DFT results

* Si(111), with one H on each top Si atom, etch step (*Si)3Si• + CHF3(g) → (*Si)3SiF + CHF2(g) (the dangling bond taking F from CHF3), 1.15 nm² cell: r²SCAN+rVV10 change in the cell's outward dipole (at the transition state, from the surface before the step) 0.21 e Å, Hirshfeld charge of the reacting Si atom (at the transition state) 0.07 e, Hirshfeld charge of the reacting C atom (at the transition state) 0.23 e, Hirshfeld charge of the reacting F atom (at the transition state) -0.16 e, change in the cell's outward dipole (after the step, with any gaseous product gone, from the surface before the step) -0.13 e Å
* (2×1)-reconstructed Ge(100) surface with each dimer atom capped by a single Cl, etch step (*Ge)2(*GeCl)GeCl + H2O(g) + H2O(g) → (*Ge)2(*GeCl)Ge(OH) + HCl(g) + H2O(g) (H2O replacing Cl, with a second H2O as the proton's relay), 1.28 nm² cell: r²SCAN+rVV10 change in the cell's outward dipole (after the step, with any gaseous product gone, from the surface before the step) 0.08 e Å
* H-capped 4H-SiC(0001̄), reaction SiH4(g) + H* → SiH3* + H2(g) (exchange with a surface group; the molecule's Si atom gives one of its own H atoms to the leaving group, and takes the surface's) at a surface C atom, 0.98 nm² cell: r²SCAN+rVV10 change in the cell's outward dipole (after the step, with any gaseous product gone, from the surface before the step) -0.20 e Å
* α-cristobalite SiO₂(101) slab terminated by 4.9 single Si–OH groups per nm² of surface, etch step (*O)2SiF2 + H2O(g) + H2O(g) → (*O)SiF2(OH) + *OH + H2O(g) (H2O breaking the Si-O back bond, with a second H2O as the proton's relay; once the site has reacted with 1 HF), 1.63 nm² cell: r²SCAN+rVV10 (remark: the saddle covers only a later part of the step; the saddle covers only part of the step) change in the cell's outward dipole (at the transition state, from the surface before the step) 0.25 e Å
* (100)-oriented Si₀.₅Ge₀.₅ with a 2×1 surface whose dimer atoms each carry one Cl, etch step (*Ge)2(*SiCl)GeCl + Cl2(g) → (*Ge)2GeCl2 + *SiCl2 (Cl2 breaking the Ge-Si dimer bond), at the Ge that starts bonded to Cl at 2.16, Ge at 2.44, Ge at 2.45 and Si at 2.47 Å, whose 2.47 Å bond breaks, 1.22 nm² cell: r²SCAN+rVV10 (remark: a state is metallic, and so sensitive to the k-mesh; one random arrangement of the alloy) change in the cell's outward dipole (at the transition state, from the surface before the step) -0.11 e Å, Hirshfeld charge of the reacting Si atom (at the transition state) 0.11 e, Hirshfeld charge of the reacting Ge atom (at the transition state) 0.11 e
* otherwise clean AlN(11-20), reaction OH* → O* + H* (decomposition of an adsorbed fragment; the group's H moves to a surface N atom that is three or more bonds from its site, and its O atom bonds to a surface Al atom that is two bonds from its site) at two bonded surface atoms (Al-OH and N-H), 1.07 nm² cell: r²SCAN+rVV10 change in the cell's outward dipole (at the transition state, from the surface before the step) 0.03 e Å, change in the cell's outward dipole (with the products adsorbed, from the surface before the step) 0.01 e Å
* OH/NH-terminated β-Si₃N₄(0001) (6.0 OH/nm², 6.0 NH/nm²), etch step (*N)SiF3 + HF(g) → *NH + SiF4(g) (HF breaking the last Si-N back bond; once the site has reacted with 2 HF), 1.50 nm² cell: r²SCAN+rVV10 (remark: the reference surface relaxed to a lower form; the surface is metastable, as it has a lower form) change in the cell's outward dipole (after the step, with any gaseous product gone, from the surface before the step) 0.26 e Å
* pristine GaN(101̄0), etch step PF3(g) → F (on 1 Ga) + PF2 (on 1 Ga and 1 N) (PF3 breaking its P-F bond), 0.99 nm² cell: r²SCAN+rVV10 (remark: the saddle covers only a later part of the step) change in the cell's outward dipole (at the transition state, from the surface before the step) -0.16 e Å
* fluorinated monoclinic ZrO2(-111), with 18.0 F per nm², etch step HF(g) → F (on 1 Zr) + H (on 1 O) (HF splitting its H-F bond, starting over Zr and O), 1.33 nm² cell: r²SCAN+rVV10 (remark: a surface atom is also pulled from its site; the product has a lower form; the surface is metastable, as it has a lower form) change in the cell's outward dipole (with the products adsorbed, from the surface before the step) -0.07 e Å
* fluorinated rutile SnO2(110), with 4.7 terminal F and 4.7 bridging F per nm², etch step *SnF + *O + HF(g) + HF(g) → *SnF-F + *O-H + HF(g) (HF splitting its H-F bond over SnF and O, with a second HF as the proton's relay), 1.29 nm² cell: r²SCAN+rVV10 (remark: sensitive to the slab's thickness; the saddle covers only a later part of the step) change in the cell's outward dipole (at the transition state, from the surface before the step) 0.10 e Å
* clean Si(001)-2×1, with its top layer of Sb, reaction Sn (adatom) + Sb (top layer) → Sn (top layer) + Sb (adatom) (incorporation of an adatom), 2.36 nm² cell: r²SCAN+rVV10 (remark: includes a rearrangement of the surface) change in the cell's outward dipole (with Sn in the top layer, and the Sb atom that it displaced as an adatom nearby, from the slab with Sn as an adatom) -0.04 e Å
* monolayer MoS2, with one top S in 16 missing, etch step SOCl2(g) → Cl (on 3 Mo) + SOCl (near the surface, with no covalent bond to it) (SOCl2 breaking its S-Cl bond), 1.40 nm² cell: r²SCAN+rVV10 (remark: the path was followed in a higher electronic state) change in the cell's outward dipole (with the products adsorbed, from the surface before the step) -0.10 e Å